Computed values

* fluorinated w-ZnO(10-10), 11.9 F nm⁻², surface Zn atom (bonded to 3 F and O, and to F of the adsorbate; 1.2 Å below the adsorbate-free surface's top heavy atom) beside reacted NF3 (split into NO (with O from the slab, with no bond to the surface) and 3 × F (on Zn)), adsorption density 0.75 nm⁻²: HSE06 ΔSCF on r²SCAN+rVV10 geometries (remark: its lab check passed, but had no case like this; the surface is metastable, as it has a lower form; other products may be lower) zinc 2p3/2 core-electron binding energy shift (ΔCEBE) from the same level in the substrate 0.68 eV
* bare Ni(111) surface, Zn atom (in C2H5Zn; bonded to C, and to 3 Ni of the surface) of the adsorbed product of the step ZnEt2 → ZnEt* + Et*, adsorption density 1.20 nm⁻²: RPBE ΔSCF on r²SCAN+rVV10 geometries (remark: not checked against measurements; the product may have lower forms) work-function-corrected Zn 2p3/2 core-level shift relative to Zn bonded to 2 C in gaseous ZnEt2 (adsorbate-free surface Φ added) -2.39 eV
* TiN(111) slab capped by a complete O plane in place of the next N plane, with one O–H bond per three capping O atoms, Zn atom (in C2H5Zn; bonded to C, and to 3 O of the surface) of the adsorbed product of the step O-H* + ZnEt2 → O-ZnEt* + C2H6, adsorption density 1.08 nm⁻²: RPBE ΔSCF on r²SCAN+rVV10 geometries (remark: not checked against measurements; an idealized termination; the product may have lower forms) work-function-corrected Zn 2p3/2 core-level shift relative to Zn bonded to 2 C in gaseous ZnEt2 (adsorbate-free surface Φ added) -2.67 eV